Simulation summary

Formula & System & Theory & Remark & Result \\
\hline
the reaction CH3CHCHC(CH3)O* → CH3CCHC(CH3)O* + H* on Al-terminated θ-CuAl2(001) & - & optB88-vdW//rev-vdW-DF2 & not checked against measurements & reaction energy (each species adsorbed separately) 0.19 eV \\
surface reaction MoBr* + H* → Mo* + HBr* on the Si-terminated tetragonal MoSi$_{2}$(112) surface & - & rev-vdW-DF2 & this method puts whole depositions too far uphill & reaction energy (each species adsorbed separately) 2.47 eV \\
pristine Mo(110) & reaction GaCl3 → GaCl2* + Cl* at a full inhibitor layer of butanethiol (bound by BuSH → C4H9S* + ½ H2; 5.9 per nm²), less one molecule per cell,, simulation cell cross-section 1.54 nm² & rev-vdW-DF2//r2SCAN+rVV10 & not checked against measurements; other bonds change too; the inhibitors move aside, over an unknown barrier & reaction energy (from the separated reactants to the adsorbed products) -2.99 eV \\
Si(001)-(2×1):H surface, apart from the reacting sites & reaction Br* + H* → HBr(g) (recombinative desorption) at neighbouring atoms of two dimers in one row (Si-Br and Ge-H), periodic surface cell, 2.36 nm² & rev-vdW-DF2//r2SCAN+rVV10 & not checked against measurements & reaction energy (to the separated products) 2.81 eV \\
splitting of CHCHC* into CHC* and CH* on the Mo$_{3}$Si(110) surface with silicon as the outermost layer & - & RPBE//rev-vdW-DF2 & not checked against measurements & reaction energy (each species adsorbed separately) 1.08 eV \\
five-coordinate site of α-AlF$_{3}$(01-12) & ligand transfer F* + GeCl4 → Cl* + GeFCl3, which hands Cl to a top Al atom (originally bonded to 5 F), 1.92 nm^2 surface supercell & RPBE//r2SCAN+rVV10 & not checked against measurements; the ligand ends on another atom & reaction energy (from the separated reactants to the separated products) 0.51 eV; desorption energy of the gaseous product -0.39 eV \\
SiO$_{2}$ (amorphous, Si:OH = 6:1, model formula Si$_{36}$O$_{75}$H$_{6}$) & reaction Si-OH + H2 → Si-H + H2O of one molecule with one Si-OH bond, cleavage of one 1.62 Å bond chosen for a low-lying transition state, between an attacked Si bonded to 4 O and a leaving O bonded to 1 H and 1 Si with a bond angle of 118° & r2SCAN+rVV10 & this method missed its lab check on reaction energies; the glass is a bond-switching model & reaction energy (from the free gas and the empty glass, with the by-product removed to the gas, negative if favourable) 1.20 eV \\
pristine Ru(0001) & reaction Ru(dmbd)(CO)3 → C9H9O3Ru* + H* (by C-H scission; Ru(dmbd)(CO)3 = tricarbonyl(2,3-dimethylbutadiene)ruthenium) at a full inhibitor layer of acetic acid (bound by AcOH → C2H3O2* + ½ H2; 7.6 per nm²), less one molecule per cell,, simulation cell cross-section 1.57 nm² & r2SCAN+rVV10 & not checked against measurements; a product has no bond to the surface, and might desorb & reaction energy (from the separated reactants to the adsorbed products) 0.54 eV \\
GaN(10-10), with one NH2 on each top Ga and one H on each top N & reaction N-GaMe2* + H → N-GaMe* + CH4 (ligand's removal by a hydrogen atom; following N-H* + GaMe3 → N-GaMe2* + CH4; the grafted Ga is bonded to one N and one NH2 of the surface), 0.99 nm² cell & RPBE//r2SCAN+rVV10 & not checked against measurements & reaction energy (from the separated reactants to the separated products) -2.10 eV; reaction energy (from the separated reactants to the separated products, at the best site found) -2.12 eV; reaction energy (from the separated reactants to the adsorbed products, before desorption) -1.88 eV; desorption energy of the gaseous product -0.23 eV \\
elementary step CH$_{3}$C(C)CH* + * → CH$_{3}$C(C)C* + H* on Ni(111) & - & rev-vdW-DF2 & not checked against measurements & reaction energy (each species adsorbed separately) 0.10 eV \\
amorphous SiO$_{2}$ with 4.1 OH per 100 Å² of surface & reaction O-H* + HfCp(NMe2)3 → O-Hf(C5H5)(NMe2)2* + HNMe2 (HfCp(NMe2)3 = (cyclopentadienyl)tris(dimethylamido)hafnium) at a full inhibitor layer of butyl(dimethylamino)dimethylsilane (bound by SiMe2(nBu)(NMe2) + H* → SiC6H15* + C2H7N; 2.1 per nm²), simulation cell cross-section 1.45 nm² & HSE06-D3(BJ)//r2SCAN+rVV10 & not checked against measurements; one patch of a glass that a learned potential made; the separated products may be too high; the slab has a lower form & reaction energy (from the separated reactants to the separated products) -0.74 eV \\
N,N'-dimethylacetamidinate (Me-amd) dissociation Al(Me-amd)Cl₂* → AlCl₂* + Me-amd* on Al/Sc-terminated Al₃Sc(111) & Me-amd: N,N'-dimethylacetamidinate & optB88-vdW//rev-vdW-DF2 & this method puts whole depositions too far uphill; a pose with a barely broken bond is lower & reaction energy (each species adsorbed separately) -0.02 eV \\
the reaction Al(acac)Cl* → Al(acac)* + Cl* on Al/Co-terminated CoAl(110) & acac: acetylacetonate & r2SCAN+rVV10//rev-vdW-DF2 & this method puts whole depositions too far uphill; the program warned about an electronic state; the slab's lower magnetic state isn't used & reaction energy (each species adsorbed separately) 0.12 eV \\
AlBr$_{2}$Cl* -> AlBr$_{2}$* + Cl* on γ-TiAl(110) with Al termination & - & RPBE//rev-vdW-DF2 & this method puts whole depositions too far uphill & reaction energy (each species adsorbed separately) 0.06 eV \\
surface decomposition of TiI$_{2}$* to TiI* + I* on the Si termination of TiSi$_{2}$(111) in the C54 phase & - & rev-vdW-DF2 & this method puts whole depositions too far uphill & reaction energy (each species adsorbed separately) 0.15 eV \\
CH$_{3}$Br* → CH$_{3}$* + Br* on Si-terminated TiSi(210) (b < c < a) & - & r2SCAN+rVV10//rev-vdW-DF2 & not checked against measurements & reaction energy (each species adsorbed separately) -1.17 eV \\
otherwise H-covered Ge(001)-2×1, strained by +1.5% in its plane & reaction Cl* + H* → HCl(g) (recombinative desorption) at neighbouring atoms of two dimers in one row (Ge-Cl and Ge-H), 2.64 nm² cell & HSE06-D3(BJ)//r2SCAN+rVV10 with a ωB97M-V cluster correction & not checked against measurements & reaction energy (to the separated products) 2.46 eV \\
amorphous HfO$_{2}$ with 6.7 OH per 100 Å² of surface & reaction O-H* + BuCCH → O-(BuCCH·H)* (BuCCH = 1-hexyne), simulation cell cross-section 1.19 nm² & r2SCAN+rVV10 & not checked against measurements; one patch of a glass that a learned potential made & reaction energy (from the separated reactants to the adsorbed products, with the surface annealed) -2.13 eV \\
cyclo[CH(SiI)CHCHCHCH](ads) → Cp(ads) + SiI(ads) on the mixed Ru/Si-terminated (110) surface of CsCl-structured RuSi & - & rev-vdW-DF2 & not checked against measurements & reaction energy (each species adsorbed separately) 0.46 eV \\
reaction Ni(cyclo[CCHCHCHCH])(CH2CHCH2)* → Ni(CH2CHCH2)* + cyclo[CCHCHCHCH]* on Ni-terminated δ-Ni2Si(100) (axes b < a < c) & - & rev-vdW-DF2 & this method puts whole depositions too far uphill & reaction energy (each species adsorbed separately) 0.39 eV \\
pristine Cu(111) & reaction Ru(tmm)(CO)3 → Ru(tmm)(CO)2* + CO* (Ru(tmm)(CO)3 = tricarbonyl(trimethylenemethane)ruthenium) at a full inhibitor layer of pyridine (bound by pyridine → C5H4N* + ½ H2; 4.7 per nm²), less one molecule per cell,, simulation cell cross-section 1.48 nm² & optB88-vdW//r2SCAN+rVV10 & not checked against measurements; the inhibitors move aside, over an unknown barrier & reaction energy (from the separated reactants to the adsorbed products) 1.16 eV \\
dissociation of adsorbed CH$_{3}$O into adsorbed CH$_{3}$ and O on the Al/Ni-terminated NiAl(110) surface & - & r2SCAN+rVV10//rev-vdW-DF2 & not checked against measurements & reaction energy (each species adsorbed separately) -0.40 eV \\
Cl-terminated Si(100)-(2×1), one Cl per dimer atom & etch step (*Si)2SiCl2 + Cl(g) → (*Si)SiCl3 + *Si• (Cl• breaking the Si-Si back bond; once the site has reacted with 1 Cl2), 1.18 nm^2 surface supercell & HSE06-D3(BJ)//r2SCAN+rVV10 & not checked against measurements; includes the strain of a crowded layer; the path was followed in a higher electronic state; without the halogen atom's spin-orbit coupling & reaction energy (from the separated reactants to the product) -2.57 eV \\
bare W(110) & reaction SiH3(NiPr2) → SiH2(NiPr2)* + H* (SiH3(NiPr2) = (diisopropylamino)silane), 1.13 nm² cell & RPBE//r2SCAN+rVV10 & not checked against measurements; other bonds change too & reaction energy (from the separated reactants to the adsorbed products) -2.33 eV \\
Cu2O(100) with 5.6 bridging OH per nm² (a model of copper's native oxide) & reaction O-[C4H12NSi]* + Hf(NMe2)4 → O-Hf(NMe2)3* + [C4H12NSi]NMe2 (Hf(NMe2)4 = tetrakis(dimethylamido)hafnium) at a full inhibitor layer of bis(dimethylamino)dimethylsilane (bound by SiMe2(NMe2)2 + H* → SiC4H12N* + C2H7N; 1.4 per nm²), 1.43 nm² cell & optB88-vdW//r2SCAN+rVV10 & not checked against measurements; other bonds change too & reaction energy (from the separated reactants to the adsorbed products) -0.15 eV; reaction energy (from the separated reactants to the separated products) -0.51 eV \\
Si$_{0.75}$Ge$_{0.25}$(001)-2×1 with co-adsorbed H on surrounding sites & reaction Cl* + H* → HCl(g) (recombinative desorption) at the two atoms of one dimer (Si-Cl and Si-H), periodic surface cell, 2.41 nm² & RPBE//r2SCAN+rVV10 & not checked against measurements; one random arrangement of the alloy & reaction energy (to the separated products) 2.46 eV; reaction energy (to the adsorbed products, before desorption) 2.42 eV; desorption energy of the gaseous product 0.05 eV \\
amorphous Si$_{40}$C$_{44}$H$_{60}$ (SiC:H, [H] = 42 at.%) & reaction Si-C + H2 → Si-H + H-C of one molecule with one Si-C bond, search over bonds of this kind, lowest result & rev-vdW-DF2 on r2SCAN+rVV10 geometries & the same calculation in r2SCAN+rVV10 missed its lab check on reaction energies; the glass is a bond-switching model & reaction energy (from the free gas and the empty glass, negative if favourable) -0.65 eV \\
reaction Si2* → 2 Si* on Si-terminated NiSi2(111) & - & r2SCAN+rVV10//rev-vdW-DF2 & not checked against measurements; an adsorbate's atoms are at most weakly bonded to each other & reaction energy (each species adsorbed separately) -0.85 eV \\
surface reaction CH$_{3}$C(ads) + O(ads) → CH$_{2}$C(ads) + OH(ads) on Rh(111) & - & r2SCAN+rVV10//rev-vdW-DF2 & not checked against measurements; the slab's lower magnetic state isn't used & reaction energy (each species adsorbed separately) 0.43 eV \\
Ir–Cl bond cleavage in adsorbed IrCl on Ir(111), leaving Ir* and Cl* & - & RPBE//rev-vdW-DF2 & this method puts whole depositions too far uphill & reaction energy (each species adsorbed separately) 1.25 eV \\
reaction SiN(CH$_{3}$)$_{2}$* + H* → HN(CH$_{3}$)$_{2}$* + Si* on Si-terminated tetragonal WSi$_{2}$(112) & - & RPBE//rev-vdW-DF2 & not checked against measurements & reaction energy (each species adsorbed separately) -0.09 eV \\
amorphous-phase HfSiO$_{4}$ & reaction Si-O + H2O → Si-OH + H-O of one molecule with one Si-O bond, for a representative 1.61 Å bond between the Si under attack (bound to 4 O) and the leaving-group O (bound to 1 Si and 2 Hf, at 96° and 159° to the bond) & r2SCAN+rVV10 & this method missed its lab check on reaction energies; a learned potential made the glass; other bonds change too; the search is unsure in glasses with a metal; the attacked bond doesn't fully break & reaction energy (from the free gas and the empty glass, negative if favourable) -0.01 eV \\